Simulation summary

According to SevenNet-l3i5 (machine-learned potential), CaMn$_2$P$_2$ (space group P$\bar{3}$m1, no. 164) (-1.5% uniaxial strain along [0001]) has a ΔE vs. the undeformed cell of 1.223 meV atom⁻¹ and a uniaxial stress σ (positive in tension) of -1.578 GPa.